Calculated properties

Formula & Symmetry & System & Theory & Remark & Highest optical phonon frequency at Γ [cm^-1] \\
\hline
Co5Pt & Cmmm & - & r²SCAN & without LO-TO splitting & 259 \\
MgZnGeSe4 & I-4 & - & GGA-PBEsol & without LO-TO splitting & 280 \\
Au3Sn2In & P-6m2 & - & PET-OMat-S (machine-learned potential) & without LO-TO splitting & 138 \\
NiZnSn2O6 & R3 & - & SevenNet-l3i5 (machine-learned potential) & without LO-TO splitting & 577 \\
Cd2Al & Cmmm & - & vdW-DF-C09 & without LO-TO splitting & 207 \\
Mg2AgGaS4 & I-42m & - & PET-MAD-S 1.6 (machine-learned potential) & without LO-TO splitting & 351 \\
CdB2TiO6 & R-3 & - & HSE & without LO-TO splitting & 1242 \\
CdZnSeTe & P3m1 & -3% biaxial strain in the (0001) plane & GGA-PBEsol & without LO-TO splitting & 227 \\
PdAlTe4 & C2/m & - & PET-OMAD-S (machine-learned potential) & without LO-TO splitting & 262 \\
AuAl4Si & P4/mmm & - & PET-OMat-S (machine-learned potential) & without LO-TO splitting & 327 \\
Pb2SiGe2 & Cm & on the lattice of Sn2SiGe2 & PET-OMat-S (machine-learned potential) & without LO-TO splitting & 368 \\
palladium silicide & R-3m & - & MACE-MPA-0 (machine-learned potential) & without LO-TO splitting & 301 \\
SrN3F & P21/m & - & GGA-PBEsol & without LO-TO splitting & 2170 \\
C4N6 & Cmce & at 6 GPa & vdW-DF3-opt1 & without LO-TO splitting & 2335 \\
ZrTa7 & P4/mmm & - & PET-OMat-S (machine-learned potential) & without LO-TO splitting & 172 \\
Sr2CaPt3Si6 & C2/m & - & SevenNet-0 (machine-learned potential) & without LO-TO splitting & 325 \\